Simulation summary

1. low-density amorphous InGaZnO4 (5.53 g/cm³), O atom (bonded to 4 In; 3.62 Å from the defect) at an O vacancy holding one H (charge +1; as H on metal; the missing O was bonded to 1 In and 2 Zn; nearest metals Zn at 1.5 Å, Zn at 1.6 Å, In at 2.5 Å, Ga at 2.9 Å and Zn at 3.4 Å): r²SCAN (remark: such values missed their lab check; a learned potential made the glass) NQCC C_Q for ¹⁷O 3.18 MHz, asymmetry parameter η of the electric field gradient tensor 0.36